Calculated properties

## B3Al3P5As in Pmm2, neutral vacancy on the P sublattice (V_P) (site 2 of 3), supercell size: 24 atoms, reference: pure elements
PET-OMat-S (machine-learned potential) results
energy of formation: 2.7 eV

## titanium(IV) sulfide (TiS2), neutral vacancy on the S sublattice (V_S) in a sheet, 48-atom simulation cell, Ti-rich chemical potentials
DFT (PBEsol) results
energy of formation: -0.5 eV

## indium gallium aluminum oxide (In2GaAlO6) in P-6m2, neutral Ga-on-In antisite defect (Ga_In), supercell size: 30 atoms, reference: pure elements
RPBE results
remark: doubtful: it includes the strain energy of another functional's geometry
energy of formation: -1.0 eV

## barium titanium tantalum oxide (Ba2TiTaO6) in P4/mmm, neutral vacancy on the O sublattice (V_O) (next to 1 Ta and 1 Ti), supercell size: 30 atoms, reference: pure elements
BLYP results
remark: doubtful: it includes the strain energy of another functional's geometry
energy of formation: 6.5 eV

## PbGeSi4 in P3m1, neutral vacancy on the Si sublattice (V_Si) (site 2 of 4), supercell size: 24 atoms, reference: pure elements
TPSS results
remark: doubtful: it includes the strain energy of another functional's geometry
energy of formation: -0.5 eV

## CSi3 in P3m1, neutral C self-interstitial (C_i), 36-atom simulation cell, Si-rich chemical potentials
DFT (PBEsol) results
energy of formation: -0.4 eV

## LiSi2N3 in Cmc21, neutral vacancy on the Si sublattice (V_Si), supercell size: 36 atoms, reference: pure elements
DFT (PBEsol) results
energy of formation: 11.7 eV

## Ba3N in P-31m, neutral Ba vacancy, 24-atom cell, Ba-rich
DFT (PBE) results
energy of formation: 0.8 eV